{"compound": "AgCuIn2S2Te2", "space_group": "C2, no. 5", "method": "r²SCAN", "ΔH_f [eV atom⁻¹]": -0.5}